Calculated properties

Compound  Space group  System  Functional  Remark  Result
uncovered (110) face of molybdenum  -  surface Mo atom (bonded to H and 10 Mo; level with the adsorbate-free surface's top heavy atom; one of 2 alike) beside reacted SiH2(NHtBu)2 (split into C8H21N2Si (on Mo) and H (on Mo)), adsorption density 0.65 nm⁻²  r2SCAN on r2SCAN+rVV10 geometries  other products may be lower  Bader charge of Mo (ground state) 0.09 e; Bader charge of Mo (with the core hole, counting its charge) -0.35 e
reaction Ru(chd)* → Ru(cyclo[CH2CHCHCHCHCH])* + H* on Ru(10-15) precovered with 13.3 O per nm²  -  1.35 nm² cell, chd: 1,3-cyclohexadiene  r2SCAN+rVV10//rev-vdW-DF2  the same calculation in rev-vdW-DF2 missed its lab check on clean surfaces' barriers; the layer rearranges into a higher form than its reference, and a lower one may exist; the barrier may be too high, as the path starts above the reactants' lowest state; the search may have missed a lower arrangement of the layer; the barrier may be too low, as DFT didn't follow the whole path  activation barrier from the adsorbed reactant 0.78 eV; reverse activation barrier from the separately adsorbed products 0.22 eV
alpha-Al2O3  R-3c  N on O's site next to a vacancy of O, net spin 0 μB at charge +3 and 1 μB at charge +2, in a metastable form at charge +3  hybrid DFT (HSE06)  -  transition level above valence band (+3/+2) 0.83 eV; transition level below conduction band (+3/+2) 7.29 eV
gas-phase ligand exchange TaH3Cp2 + AlCl3 → TaH3CpCl + AlCpCl2  -  -  PBE0-D3(BJ)//ωB97X-D3(BJ)  not checked against measurements  reaction enthalpy at 298 K 115.7 kJ/mol
bare Ge(100), with buckled dimers (p(2×2))  -  band of the antisymmetric C-H stretch of CH3 bonded to N (the lower in wavenumber of 2 such; one mode per cell) at the reacting site after the step Hf(NEtMe)4 → Hf(NEtMe)3* + NEtMe*, 1.3 nm² cell  rev-vdW-DF2  not checked against measurements; the product may have lower forms  infrared intensity (per cell, field normal to the surface) 0.4 km/mol
thermal ALD of RhSi on Si-terminated MnP-type RhSi(011) (b < a < c) using Rh(CH₂CHCH₂)(CO)₂ followed by Si₂H₆  -  doses: 10 Pa for 2 s then 100 Pa for 10 s, with 5 s purges  a mean-field microkinetic model on RPBE//rev-vdW-DF2 (worse than guessing on published processes)  this model missed its lab check; growth from the precursor alone may be false; the model has no sink for the precursor's carbon, so any that stays limits growth; self-limited growth  net Rh growth per cycle (200 °C) 5.0 atoms/nm²; net Si growth per cycle (200 °C) 5.1 atoms/nm²
Hf₀.₅Zr₀.₅O₂:Sn (Pca2₁, Sn on 6.25% of cation sites)  -  (001) film, +2% biaxial strain, Hf₁₅Zr₁₅Sn₂O₆₄ SQS cell, homogeneous polarization switching with polar and spacer layers interchanged  r2SCAN+rVV10  -  volume per cation site (at the transition state) 34.71 Å³; calculated band gap (at the transition state) 4.49 eV
reaction GeH₂(GeH₃)-GeH₃ + H2O (Ge-Ge cleavage, aqueous, Ge cluster model)  -  in neat water with 2 additional explicit waters, direct route without adduct formation  ωB97M-V/C-PCM//B3LYP-D4  this method missed its lab check; in ωB97M-V/SMD it lies below a neighboring minimum, so is no barrier from that side  Gibbs energy of the second transition state relative to the separated reactants (2 H transfers, 25 °C) 178.9 kJ/mol
hydroxylated α-cristobalite SiO₂(101) with 4.9 single silanols per nm²  -  reaction O-Mn(EtCp)* + HCOOH → O-Mn(O2CH)* + EtCpH (co-reactant's ligand exchange; following O-H* + Mn(EtCp)2 → O-Mn(EtCp)* + EtCpH; the grafted Mn is bonded to one O and one OH of the surface), 1.63 nm² supercell  transition-state theory on rev-vdW-DF2//r2SCAN+rVV10  r2SCAN+rVV10 missed its lab check on barriers; the products lie above the transition state; this method's largest rise lies between other states  log10 of the rate constant of crossing the barrier in s⁻¹ (from the adsorbed state, 100 °C) 9.6; log10 of the rate constant of crossing the barrier in s⁻¹ (from the adsorbed state, 200 °C) 10.3; log10 of the rate constant of crossing the barrier in s⁻¹ (from the adsorbed state, 300 °C) 10.8; log10 of the rate constant of crossing the barrier in s⁻¹ (from the adsorbed state, 400 °C) 11.2
amorphous In-Zn mixed oxide with a molar In-to-Zn ratio of 2:1  -  Zn atom (neighbours O at 1.84, 1.88 and 1.92 Å; nearest metal Zn at 2.71 Å; 2.68 Å from the defect) at an O vacancy (charge +2; the missing O was bonded to 1 In and 3 Zn; nearest metals Zn at 1.8 Å, Zn at 2.0 Å, In at 2.7 Å, Zn at 2.7 Å and In at 3.3 Å)  r2SCAN ΔSCF  not checked against measurements; a learned potential made the glass; without the cell's charged background, about 0.2 eV higher per unit of positive charge  core-level Zn 2p binding-energy shift (relative to its element's mean in the defect-free film) 0.46 eV
Ni₂Si (nickel silicide)  Pnma  C at an interstitial site adjacent to a Ni vacancy defect, Ni vacancy at Wyckoff 4c, nearest Si neighbor at 2.32 Å  PBEsol + defect scattering theory  not checked against measurements  residual resistivity in the dilute limit (averaged over directions) 24.7 μΩ cm per at.%
diamond cubic Si  -  B on a lattice site adjacent to Ni at an interstitial site, charge 0, spin 1/2, about Cs symmetry, nucleus: Si with 4 Si at 2.36 to 2.38 Å, 2.93 Å from the atom with the most spin, mean of 2 alike  PBEsol on HSE06 geometries  another electronic state than HSE06's; the isotropic part lacks core polarization  isotropic ²⁹Si hyperfine coupling a 0.42 MHz; axial ²⁹Si hyperfine coupling b (A∥ = a + 2b) 0.44 MHz